RuCo in R-3m, +2.25% shear deformation between [11-20] and [0001] by MACE-MPA-0 (machine-learned potential) (remark: not the ground state) => energy difference ΔE with respect to the unstrained lattice 2.674 meV/atom, shear stress component 3.016 GPa
WMoS4, free-standing 2D crystal, uniaxial strain of +0.8% parallel to the shortest primitive vector by DFT (PBEsol) (remark: without LO-TO splitting) => highest optical phonon frequency at Γ 458 1/cm